Computed values

- β-Si3N4 (P63/m), interstitial Au, charge -2, spin 1/2, about Cs symmetry, nucleus: Au with 4 Si at 2.54 to 2.68 Å and 7 N at 2.65 to 2.88 Å, part of the defect, 2.68 Å from the atom with the most spin: HSE06 (remark: transition-metal guests' couplings missed their lab check; this charge is never the stable one) ¹⁹⁷Au principal hyperfine coupling constant of smallest magnitude 273 MHz, ¹⁹⁷Au principal hyperfine coupling constant of intermediate magnitude 275 MHz, A(¹⁹⁷Au) principal value (largest in magnitude) 281 MHz, core-polarization part of the isotropic ¹⁹⁷Au hyperfine coupling -3.23 MHz
- monoclinic HfO2 (P21/c), interstitial Au, charge +2, spin 1/2, about Ci symmetry, nucleus: Au with 4 O at 2.09 to 2.10 Å and 2 Hf at 2.61 Å, part of the defect and with the most spin: HSE06 (remark: transition-metal guests' couplings missed their lab check; this charge is never the stable one; the orbital term is left out, and may be large) ¹⁹⁷Au principal hyperfine coupling constant of smallest magnitude -216 MHz, ¹⁹⁷Au principal hyperfine coupling constant of intermediate magnitude -218 MHz, A(¹⁹⁷Au) principal value (largest in magnitude) -283 MHz, core-polarization part of the isotropic ¹⁹⁷Au hyperfine coupling -87.8 MHz
- diamond cubic silicon (Fd3̄m), Au interstitial, charge 0, spin 1/2, about Td symmetry, nucleus: Au with 10 Si at 2.49 to 2.79 Å, part of the defect and with the most spin: HSE06 (remark: transition-metal guests' couplings missed their lab check; this charge is never the stable one; probably depends on the cell's size) ¹⁹⁷Au principal hyperfine coupling constant of smallest magnitude 810 MHz, ¹⁹⁷Au principal hyperfine coupling constant of intermediate magnitude 810 MHz, A(¹⁹⁷Au) principal value (largest in magnitude) 810 MHz, core-polarization part of the isotropic ¹⁹⁷Au hyperfine coupling 4.16 MHz